Computed values

Mg3PtGa3Ge2 (space group P-62m), As substituting for Ge, 16.7% As
functional: GAM
remark: doubtful
density of states within about 0.4 eV of the Fermi level: 0.283 states/eV per atom